First-principles data

| Compound | Symmetry | Functional | Heat of formation [eV atom⁻¹] |
|---|---|---|---|
| CaNi5In intermetallic | R-3m | r²SCAN | -0.2 |
| Pd2Ag3Au | Cmmm | r²SCAN | -0.1 |
| La5Co2Cu5 intermetallic | C2/m | r²SCAN | 0.0 |
| copper rhodium fluoride (Cu2RhF6) | Pnnm | r²SCAN+U | -1.7 |